We ran rVV10 on Li2PbGeTe2SSe [Cm] and found that its hole mass (harmonic mean over directions) is 0.510 m_e.

We ran WC on KAlS2 [#5] (remark: doubtful) and found that its hole mass (harmonic mean over directions) is 2.268 m_e.

When Rb2HfBr6 [#87] is calculated with DFT-LDA (remark: doubtful), the hole mass (harmonic mean over directions) is 1.011 m_e.

We ran r2SCAN meta-GGA on K2ZnGeO4 [#82] and found that its hole mass (harmonic mean over directions) is 2.491 m_e.